Computed values

r²SCAN gives Li3SbTe4 (Amm2) (remark: doubtful: it includes the strain energy of another functional's geometry) a configurational energy (I-42m ordering taken as zero) of 35.91 meV per atom.

GFN1-xTB (tight binding) gives Al3P2As (Imm2) a mean atomic volume of 21.4 Å3/atom.

optB88-vdW gives LaCN2Cl (P21/m) (+4.5% (001) biaxial strain) an average electron effective mass of 3.57 m_e.

GGA-PBEsol predicts that ordered In0.75Ga0.25Te (I-42m) has a mean atomic volume of 29.5 Å3/atom.

MACE-MPA-0 (machine-learned potential) gives SnGe9 (R3m) an E_f of 0.02 eV atom⁻¹.

As measured, InGaO3 (β-Ga2O3 type, C2/m) at ambient pressure has a band gap of 3.3 eV (approximate). GGA-PBEsol predicts that hexagonal InGaO3 (at a pressure of 1.5 GPa) has a calculated energy band gap of 1.55 eV.

PBE+U gives Fe3NiP4O16 (Pm) a magnetic moment of 0.17 μB per atom.

GGA-PBEsol gives Ir2Cu (I4/mcm) (-1% biaxial strain in the (001) plane) a mean atomic volume of 13.3 Å3/atom.

GGA-PBEsol predicts that nickel(II) oxide (NiO) (P42/mmc) has a lowest zone-center optical phonon frequency (negative if imaginary) of 215.8 cm-1.

GGA-PBE gives ErLa2Mn6Si6 (I4/mmm) a mean atomic volume of 16.6 Å3/atom.

mBJ gives InBN2 (R3m) a calculated energy band gap of 1.55 eV.

PET-MAD-S 1.6 (machine-learned potential) predicts that Ge7Si3 (R3m) (+3% biaxial strain in the (0001) plane) has an energy relative to the unstrained structure of 18.39 meV per atom and a ⟨σ∥⟩ (tension positive) of 4.283 GPa.